According to r2SCAN+rVV10, Bi3Ba2K3 [I4cm] has a calculated Eg of 0.6 eV.